Calculated properties

Task: estimate the HSE06 result for the S_{O}–W_{Hf} center in monoclinic hafnium dioxide [P2_1/c] (charge 0, spin 1, on the O site with 3 Hf at a mean 2.08 Å, about C1 symmetry, nucleus: Hf with 7 O at 2.04 to 2.26 Å, 3.35 Å from the atom with the most spin) (remark: hardly checked against measurements for such a metal; the isotropic part lacks core polarization).
Answer: isotropic ¹⁷⁷Hf hyperfine coupling a 5.61 MHz and axial ¹⁷⁷Hf hyperfine coupling b (A∥ = a + 2b) 0.24 MHz